Simulation summary

diamond cubic silicon (space group Fd-3m, cubic), C_i–Ga_Si, total magnetic moment 0 μB for q = +1 and 1 μB for q = 0, metastable configuration at q = 0; DD-r2SCAN (remark: it has rearranged away from the named sites); charge-state transition level (+/0) referenced to the VBM 0.83 eV; charge-state transition level (+/0) under the CBM 0.32 eV
GaAl7N8 (space group Cm), Zr on Ga's site, an ordered alloy; hybrid DFT (HSE06) (remark: less sure for a partly filled d or f shell; a lower state may be missing; the host's gap may be too narrow; this method missed its lab check); charge-state transition level (+/0) referenced to the VBM 4.55 eV; charge-state transition level (+/0) under the CBM 0.68 eV
SH on Se's site in free-standing monolayer 2H-WSe2; r2SCAN+rVV10 (remark: such values missed their lab check); charge-state transition level (+/0) referenced to the VBM 1.08 eV; charge-state transition level (+/0) under the CBM 0.62 eV; charge-state transition energy E(+1/0) on the absolute vacuum scale -4.26 eV; charge-state transition level (0/-) referenced to the VBM 1.95 eV; charge-state transition level (0/-) under the CBM -0.25 eV; charge-state transition energy E(0/-1) on the absolute vacuum scale -3.39 eV
diamond-cubic germanium (space group Fd-3m, cubic), point defect Nb_Ge, μ_tot(q = 0) = 1 μB, μ_tot(q = -1) = 2 μB; hybrid DFT (HSE06); charge-state transition level (0/-) referenced to the VBM 0.15 eV; charge-state transition level (0/-) under the CBM 0.64 eV
free-standing single layer of 1T-PtS2 with one adsorbed titanium atom; hybrid DFT (HSE06) (remark: depends on the cell's size; the same atoms are lower as another defect; such values missed their lab check); charge-state transition level (0/-) referenced to the VBM 2.55 eV; charge-state transition level (0/-) under the CBM 0.13 eV; charge-state transition energy E(0/-1) on the absolute vacuum scale -4.46 eV
wurtzite aluminum nitride, substitutional vanadium on the aluminum site; G₀W₀@r2SCAN + r2SCAN relaxation energies (remark: less sure for a partly filled d or f shell; the host's gap may be too narrow; not converged with the cell's size; not checked against measurements); charge-state transition level (2+/+) referenced to the VBM 1.91 eV
rhombohedral YOF (space group R-3m), As on Y's site; G₀W₀@r2SCAN + r2SCAN relaxation energies (remark: the host's gap may be too narrow; not converged with the cell's size; not checked against measurements); charge-state transition level (2+/0) referenced to the VBM 2.93 eV; charge-state transition level (0/2-) referenced to the VBM 5.45 eV
alpha-gallium nitride, point defect W_i; DD-RSH-CAM (remark: a lower state may be missing; spin-orbit coupling matters here, and is left out; less sure for a partly filled d or f shell; an unsure finite-size correction; this method missed its lab check); charge-state transition level (5+/4+) referenced to the VBM 0.66 eV; charge-state transition level (5+/4+) under the CBM 2.98 eV